DFT results

interstitially incorporated Ca in amorphous Si₂N₂O, q = 0, mean over supercells | r2SCAN meta-GGA (remark: a learned potential made the glass; the guest binds to a flaw of the glass in some cells) | Bader atomic charge of Ca at the migration starting point: 1.58 e | net magnetic moment (spin) before the hop: 0.0 μ_B | first-neighbor distance of Ca at the starting point of the migration path: 2.26 Å | strain energy of the amorphous host at the initial state of the hop: 5.62 eV
monoclinic HfO2 (P21/c), Ca on Hf's site next to N on O's site, charge +3, on the O site with 3 Hf at 2.04 to 2.14 Å, atom: Ca with 6 O at 2.17 to 2.43 Å, part of the defect | r2SCAN meta-GGA | ground-state partial charge on calcium from Bader analysis: 1.58 e
zirconium disilicide (Cmcm, #63), vacancy-mediated migration of calcium, Si-site substitution with a V_Si partner, c < a < b setting | r2SCAN meta-GGA | Bader charge of Ca in the lowest-energy configuration: 1.18 e | m_Ca, lowest-energy state: 0 μ_B | relaxation volume in the lowest-energy state: 7.9 Å3 | nearest calcium-zirconium separation in the lowest-energy state: 2.81 Å | nearest calcium-silicon separation in the lowest-energy state: 2.93 Å
dinickel silicide (Pnma, #62), calcium at the silicon position (Ca_Si) | r2SCAN meta-GGA | partial charge on calcium from Bader analysis: 1.14 e | Ca site moment, m(Ca): 0 μ_B | trace of the relaxation volume tensor: 12.4 Å3 | shortest calcium-nickel distance: 2.48 Å | shortest calcium-silicon distance: 3.07 Å
copper (Fm3̄m, #225), vacancy-mediated migration of calcium, substitutional on the Cu site, paired with V_Cu | r2SCAN meta-GGA | Bader charge of Ca in the lowest-energy configuration: 1.28 e | m_Ca, lowest-energy state: 0 μ_B | relaxation volume in the lowest-energy state: 10.2 Å3 | nearest calcium-copper separation in the lowest-energy state: 2.54 Å